DFT results

1. FeLaSi in P4/nmm, (101)-oriented surface, film 10.5 angstroms in thickness: PW91 (remark: doubtful) DOS within ~0.2 eV of EF 0.935 states/eV per atom